monoclinic Mo₃Se₄Te₄Ti in Pm (-1.2% (001) biaxial strain) was studied in rev-vdW-DF2, where its near-Fermi-level density of states (DOS, window half-width ≈ 0.4 eV) equals 0.503 states/eV per atom, its strain energy Es equals 3.365 meV per atom and its average in-plane stress (tensile positive) equals -1.813 GPa.